## CsCoF3 (P63/mmc)
PBEsol results
formation energy: -2.14 eV atom⁻¹

## Ca<sub>4</sub>In<sub>2</sub>Ga<sub>2</sub>P<sub>3</sub>N (No. 107)
HSE06 results
remark: doubtful: it includes the strain energy of another functional's geometry
formation energy: -0.69 eV atom⁻¹

## Hf<sub>4</sub>Fe<sub>2</sub>PdPtSb<sub>4</sub> (No. 82)
r²SCAN+rVV10 results
formation energy: -0.69 eV atom⁻¹

## MgGa<sub>2</sub>O<sub>4</sub> (No. 160)
PBEsol results
formation energy: -2.19 eV atom⁻¹

## Cs<sub>2</sub>GeBr<sub>5</sub>I (No. 107)
HSE06 results
formation energy: -1.22 eV atom⁻¹

## Pd9Sn2Bi (P4/mmm)
PET-OMAD-S (machine-learned potential) results
formation energy: -0.45 eV atom⁻¹

## Sb<sub>6</sub>SeTe<sub>8</sub> (No. 12), nanosheet, 1L
rev-vdW-DF2 results
remark: doubtful: it includes the strain energy of another functional's geometry
formation energy: -0.05 eV atom⁻¹

## K<sub>2</sub>SnBr<sub>4</sub> (No. 12)
r2SCAN results
formation energy: -1.58 eV atom⁻¹

## MgIn<sub>2</sub>Y<sub>3</sub>Zn<sub>3</sub> (No. 38)
PBEsol results
formation energy: -0.45 eV atom⁻¹

## Y<sub>3</sub>LuW<sub>4</sub>N<sub>12</sub> (No. 5)
HSE06 results
formation energy: -1.08 eV atom⁻¹

## NbSe2Br2 (C2/m), sheet, 1 layer
PET-OMAD-S+D3(BJ) (machine-learned potential) results
formation energy: -0.79 eV atom⁻¹

## Be<sub>4</sub>Fe<sub>3</sub>RuSi<sub>4</sub> (No. 44)
PBEsol results
remark: doubtful: it relaxed to a cell whose proportions differ from the given one's by over 8%
formation energy: -0.50 eV atom⁻¹

## Zr2B (R3m)
r2SCAN results
formation energy: -0.49 eV atom⁻¹

## eta-UO<sub>3</sub>
PBEsol results
formation energy: -3.00 eV atom⁻¹
measured: UO3 (γ): formation enthalpy -1223.8 kJ/mol (298.15 K)

## Ge<sub>2</sub>Sb<sub>4</sub>Se<sub>3</sub>Te<sub>5</sub> (No. 160)
rVV10 results
formation energy: -0.15 eV atom⁻¹

## Mg<sub>2</sub>CdHg<sub>2</sub>Te<sub>5</sub> (No. 21)
PBEsol results
formation energy: -0.46 eV atom⁻¹

## Sr<sub>2</sub>TeSe<sub>5</sub> (No. 35)
HSE06 results
formation energy: -1.07 eV atom⁻¹

## Ti<sub>7</sub>AlO<sub>12</sub> (No. 1)
SevenNet-0 (machine-learned potential) results
formation energy: -2.86 eV atom⁻¹

## NaHgPS<sub>4</sub> (No. 82)
PBEsol results
formation energy: -0.47 eV atom⁻¹

## YZn<sub>2</sub>Ga (No. 194)
PET-OMat-S (machine-learned potential) results
formation energy: -0.39 eV atom⁻¹

## In<sub>2</sub>GaAs<sub>2</sub>Sb (No. 6)
PBEsol results
formation energy: -0.16 eV atom⁻¹

## Mn<sub>2</sub>FePtNi<sub>4</sub>Pd<sub>4</sub> (No. 1)
PBEsol results
formation energy: -0.11 eV atom⁻¹

## NbPtGe (No. 11)
r²SCAN+SOC results
remark: doubtful: it includes the strain energy of another functional's geometry
formation energy: -0.55 eV atom⁻¹

## CaCoNi2Ga4 (R-3m)
PBEsol results
formation energy: -0.42 eV atom⁻¹